DFT results

La3Sc5O12 in Ia-3d; DFT-r2SCAN; electrons per atom (filled shells, La 5d): 1.1; band centre from the valence band top (filled shells, La 5d): -1.97 eV; electrons per atom (filled shells, La 4f): 0.2; band centre from the valence band top (filled shells, La 4f): -1.02 eV; electrons per atom (filled shells, Sc 3d): 1.2; band centre from the valence band top (filled shells, Sc 3d): -1.79 eV
ScSi3 in Cmcm; DFT-r2SCAN; volume: 16.7 Å³/atom
NiSO<sub>4</sub> in #63; r2SCAN+U; net magnetic moment: 0.00 μB/atom
Ca<sub>5</sub>Ag<sub>4</sub> in #12; DFT-r2SCAN; computed band gap: 0.00 eV
CsBaAu<sub>3</sub>H<sub>6</sub> in #146; DFT-r2SCAN; distance to the next valence band: 0.00 eV
V3Co2Pt3 in Pmmm; DFT-r2SCAN; formation energy: -0.37 eV/atom
BiNbO<sub>4</sub> in #2; r2SCAN shifted to the HSE06 gap; onset of direct absorption at 1 per μm: 4.03 eV; computed onset above band gap: 0.18 eV; onset of direct absorption at 10 per μm: 4.40 eV; direct absorption at 589 nm: 0.00 per μm; efficiency of an ideal solar cell 0.5 μm thick by direct absorption: 0.0 %
Ca<sub>2</sub>MgRh<sub>2</sub>In<sub>3</sub> in #8; DFT-r2SCAN; shear modulus: 28.2 GPa; Young's modulus: 73.8 GPa; Poisson ratio: 0.31; density: 6.13 g/cm³; hydrostatic bulk modulus: 62.5 GPa; universal anisotropy index: 1.1
Ca<sub>3</sub>TcO<sub>6</sub> in #148; DFT-r2SCAN; mean electron effective mass: 3.40 m_e
La<sub>6</sub>Sb<sub>3</sub>TeSe<sub>2</sub> in #12; r2SCAN+rVV10; nearest neighbours (La–Se): 3.11 Å; nearest neighbours (La–Sb): 3.16 Å; nearest neighbours (La–Te): 3.22 Å
CaAg<sub>2</sub>Ga in #62; DFT-r2SCAN; unscreened plasma energy of free electrons: 2.92 eV; least unscreened plasma energy over polarisations: 2.17 eV; lowest plasmon: 9.53 eV; plasmonic quality −ε1/ε2 at 633 nm: 0.29; sunlight absorbed by an opaque piece: 36 %; daylight through a 10 nm film: 23 %
LiTlAgBr3 in P21/m; DFT-r2SCAN; r2SCAN gap without the coupling: 2.61 eV